ordered Hf0.25Zr0.5Ti0.25O2 [C222, no. 21], C222 order with 50% unlike pairs | WC (remark: doubtful: it includes the strain energy of another functional's geometry) | energy measured from that of the C222 ordering with an unlike-pair fraction of 100%: 0.948 meV per atom